Computed values

| Formula | Case | Method | Remark | Result |
|---|---|---|---|---|
| bare (0001) face of ruthenium | reaction [C5H7O2]* + Ru(cymene)(chd) → [C5H7O2]Ru(cymene)* + chd (Ru(cymene)(chd) = (1,3-cyclohexadiene)(p-cymene)ruthenium) at a full inhibitor layer of acetylacetone (enol) (bound by Hacac → C5H7O2* + ½ H2; 2.5 per nm²), less one molecule per cell,, 1.57 nm² supercell, gas pressure 10 Pa | transition-state theory on rev-vdW-DF2//r²SCAN+rVV10 | not checked against measurements; a spectator ligand has slipped on or left its metal; from a constrained structure, not a true saddle; other bonds change too; the true top may be higher; with estimated vibrations | log10(net TOF / s⁻¹) at 150 °C, without competing reactions -6.3; log10(net TOF / s⁻¹) at 250 °C, without competing reactions -5.7; log10(net TOF / s⁻¹) at 350 °C, without competing reactions -5.2 |
| O interstitial in 5:1:3 (In:Ga:Zn) amorphous In-Ga-Zn oxide | at a site where it rests at charge 0 as a peroxide ion, with O bonded to In at 2.17 Å, In at 2.21 Å, and O bonded to Zn at 2.00 Å, Zn at 2.07 Å, Zn at 2.19 Å | DD-PBE0 | a learned potential made the glass; not checked against measurements, and a related check on crystals missed; one site in one model | (2-/0) CTL below the CBM 1.24 eV; (2-/0) CTL above the VBM 1.60 eV |
| Sc(Hf) substitutional point defect at the 180° domain wall with (010) wall plane in FE orthorhombic Pca2_1 HfO$_2$ | tetragonal order parameter of equal sign on both sides, polar layers in registry, charge q = -1, defect at (0, 0, 0) referred to the nonpolar parent cell, 53 Å² of wall per defect, wall moves by O shifting within its tetrahedral cation cage | r²SCAN+rVV10 | not checked against measurements; uncorrected for its images' field, which can attract the wall | easier-direction activation barrier for a domain-wall step across the defect 0.201 eV; barrier to the wall stepping through the defect in the less favorable direction 0.303 eV; overall energy barrier for the domain wall to pass the defect, easier direction 0.442 eV; E$_a$ for domain-wall motion past the defect (overall, hard direction) 0.442 eV |
| a parallel bilayer of WS2 sliding from AbA BcB to AbA CaC stacking | under a vertical pressure of 1 GPa, sites lettered from the bottom, anions in capitals | rev-vdW-DF2 | not checked against measurements; sensitive to the choice of valence shells | energy barrier for interlayer sliding 21.31 meV per unit cell; energy barrier per unit area for interlayer sliding 2.448 meV Å⁻²; peak shear stress between the layers 676 MPa |